Calculated properties

| crystal | space group | case | method | E_surf [J m-2] |
|---|---|---|---|---|
| BaCs2I4 | C2/m | (010) slab, d_slab = 10.1 Å | PBEsol | 0.2 |
| Al2La8Ge | C2/m | (001) slab, d_slab = 13.4 Å | r²SCAN | 0.9 |
| Zr6C3N2 | C2/m | (110) slab, d_slab = 4.7 Å | PBEsol | 2.6 |
| InRh2Zr2 | P4/mbm | (100) slab, d_slab = 3.7 Å | r²SCAN | 1.8 |
| Al5Cu3NiCo | P4mm | (110) slab, d_slab = 6.2 Å | PET-OMat-S (machine-learned potential) | 1.3 |
| GeTe2 | C2/c | (001) slab, d_slab = 14.4 Å | PBEsol | 0.4 |
| Ga2Au2Y | P4/nmm | (100) slab, d_slab = 10.6 Å | PBEsol | 1.2 |
| PbCdSTe | R3m | (11-20) surface, 8.4 Å film | PBEsol | 0.3 |